Computed values

crystal, space group, system, theory, remark, result
orthorhombic Cu2Se3, "Cmcm, no. 63", under biaxial strain of +0.8% in the (010) plane, DFT-LDA, -, density of states within about 0.2 eV of the Fermi level 0.497 states/eV per atom
tetragonal La2Mg2Sb2As, "I4/mmm, no. 139", -, MACE-MPA-0 (machine-learned potential), -, shear modulus (Hill average) 27.92 GPa; Young's modulus (Hill average) 71.03 GPa; elastic constant C11 108.8 GPa; elastic constant C12 31.75 GPa; elastic constant C13 19.23 GPa; elastic constant C33 109.8 GPa
hexagonal silver bifluoride (AgHF2), "P63/mmc, no. 194", -, GGA-PBEsol, without LO-TO splitting, highest zone-center phonon frequency 2130 cm-1
tetragonal ZrLa2N2Se2, "I4/mmm, no. 139", -, MGGAC, -, hole mass (harmonic mean over directions) 0.388 m_e
hexagonal Co3Rh, "P-6m2, no. 187", -, HSE, -, formation energy -0.06 eV/atom
triclinic Sc2Si4O11, "P-1, no. 2", +1.6% [100] uniaxial strain, GW (G0W0@HSE06), -, calculated band gap 7.72 eV
triclinic Si2S3Se, "P-1, no. 2", "P-1-type order, 50% pairs of dissimilar atoms", rev-vdW-DF2, -, hole mass (harmonic mean over directions) 1.388 m_e; energy relative to the Cm order 0.082 meV/atom
orthorhombic AsTe, "Cmcm, no. 63", -, r2SCAN+rVV10, doubtful: two programs disagree under rev-vdW-DF2, formation energy 0.19 eV/atom
tetragonal ZrY4N5, "I4/m, no. 87", -, HSE, doubtful: it includes the strain energy of another functional's geometry, formation energy -1.90 eV/atom
hexagonal AuAlB4, "P6/mmm, no. 191", P = 12 GPa, r²SCAN, -, change in volume -5.909 %
trigonal GeSi5, "P-3m1, no. 164", -1% [0001] uniaxial strain, GGA-PBEsol, without LO-TO splitting, highest zone-center phonon frequency 508 cm-1
trigonal Pt2TiSSe5, "P3m1, no. 156", under biaxial strain of +1% in the (0001) plane, r2SCAN+D3(BJ), -, strain normal to the (0001) plane -1.574 %
monoclinic Ge2Sn2TeSSe2, "Cm, no. 8", P = 2 GPa, HSE, -, calculated smallest direct gap 0.720 eV
tetragonal Cd2Sn2S3Te, "P4mm, no. 99", -, r²SCAN, -, volume 25.4 Å³/atom
trigonal SnAl2MgO6, "P-3m1, no. 164", P = 6 GPa, SCAN+rVV10, -, volume 10.4 Å³/atom
Pd2AuTe6, P-31m, P-31m order with 33% unlike pairs, HISS, -, density of states within about 0.4 eV of the Fermi level 0.431 states/eV per atom
orthorhombic UH2O4, "Cmce, no. 64", "(100) biaxial strain, ε∥ = +3%, ε⊥ = 0", SevenNet-l3i5 (machine-learned potential), -, "energy relative to the unstrained cell 5.144 meV/atom; mean in-plane stress, positive in tension 2.096 GPa"
tetragonal SnNiRe, "P-42m, no. 111", -, r²SCAN, -, volume 16.6 Å³/atom
monoclinic AlMg2NaSeS3, "Cm, no. 8", under biaxial strain of -1% in the (010) plane, HSE, -, calculated band gap 4.16 eV
tetragonal NiCo5NbTa, "P4/mmm, no. 123", -, r²SCAN, -, calculated band gap 0.00 eV
tetragonal Cu2EuSi2, "I4/mmm, no. 139", -, GGA-PBEsol, -, volume 15.9 Å³/atom
hexagonal Zr6TiSc, "P-6m2, no. 187", -, PET-OMat-S (machine-learned potential), -, shear modulus (Hill average) 42.29 GPa; Young's modulus (Hill average) 109.2 GPa; elastic constant C11 146.1 GPa; elastic constant C12 51.99 GPa; elastic constant C13 55.61 GPa; elastic constant C33 165.5 GPa
Sr4Se3, R-3m, -, HSE, -, formation energy -1.90 eV/atom
orthorhombic B2NP, "Pmn21, no. 31", -, HSE, -, formation energy -0.38 eV/atom